tetragonal Mg4 Zn1 Zr5 (space group P4/mmm, No. 123) by DFT-r2SCAN => heat of formation -0.06 eV atom⁻¹
orthorhombic Cu1 Lu1 S3 Sr1 (space group Cmcm, No. 63) by DFT-r2SCAN => heat of formation -1.92 eV atom⁻¹
triclinic S1 Se3 Sn1 Tl4 (space group P-1, No. 2) by r²SCAN+rVV10 => heat of formation -0.48 eV atom⁻¹
orthorhombic B6 Sc1 Ti1 W2 (space group Amm2, No. 38) by DFT-r2SCAN => heat of formation -0.78 eV atom⁻¹
KPdF4 (space group C2/c) by r²SCAN+rVV10 => heat of formation -2.09 eV atom⁻¹
hexagonal Cs2 Pd1 (space group P63/mmc, No. 194) by DFT-PBE => heat of formation 0.10 eV atom⁻¹
orthorhombic MnO (manganese(II) oxide) (space group Pbca, No. 61) by DFT-r2SCAN => heat of formation -1.87 eV atom⁻¹ [observed: MnO (cubic, Fm-3m): formation enthalpy = -385.1 kJ/mol (298 K)]
LiBa3Zn5 (space group Fdd2) by DFT-r2SCAN => heat of formation -0.15 eV atom⁻¹
orthorhombic Co1 F4 Rb1 (space group Cmcm, No. 63) by r²SCAN+U => heat of formation -2.48 eV atom⁻¹
trigonal Cs2 O9 Sr2 U2 (space group P-3m1, No. 164) by DFT-r2SCAN => heat of formation -3.07 eV atom⁻¹
monoclinic Bi1 Br1 Cl2 (space group P21/c, No. 14) by r²SCAN+D4 => heat of formation -1.07 eV atom⁻¹
ferroelectric tin thiohypodiphosphate by r²SCAN+rVV10 => heat of formation -0.40 eV atom⁻¹
orthorhombic Cu1 Mg1 S3 Y1 (space group Cmcm, No. 63) by DFT-HSE06 => heat of formation -1.53 eV atom⁻¹
hexagonal Lu1 Pd1 Tl1 (space group P-62m, No. 189) by DFT-PBE => heat of formation -0.59 eV atom⁻¹
hexagonal Ge2 Lu4 Pt3 (space group P-62m, No. 189) by DFT-PBE => heat of formation -0.95 eV atom⁻¹
rhombohedral Tl3PS4 (thallium tetrathiophosphate) (space group R3m, No. 160) by DFT-r2SCAN => heat of formation -0.50 eV atom⁻¹
orthorhombic Ba3 O1 Sn1 (space group Imma, No. 74) by DFT-PBE => heat of formation -1.43 eV atom⁻¹
NaLi2AlF6 (space group R3) by DFT-r2SCAN => heat of formation -3.42 eV atom⁻¹
monoclinic KMnF4 (potassium tetrafluoromanganate(III)) (space group P21/c, No. 14) by r²SCAN+U => heat of formation -2.95 eV atom⁻¹
matlockite lead chlorofluoride by DFT-HSE06 => heat of formation -1.85 eV atom⁻¹ [observed: formation enthalpy = -534.7 kJ/mol (298 K)]
monoclinic LiAuF6 (lithium hexafluoroaurate) (space group P21/c, No. 14) by DFT-r2SCAN => heat of formation -1.63 eV atom⁻¹
trigonal As7 K6 Ni2 Sn5 (space group P3m1, No. 156) by DFT-r2SCAN => heat of formation -0.45 eV atom⁻¹
cubic PbS (lead sulfide) (space group Pm-3m, No. 221) by r²SCAN+rVV10 => heat of formation -0.43 eV atom⁻¹ [observed: PbS (galena, Fm-3m): formation enthalpy = -100.42 kJ/mol (298 K)]
orthorhombic F1 Fe2 K3 Te4 (space group Imm2, No. 44) by r²SCAN+rVV10 => heat of formation -0.99 eV atom⁻¹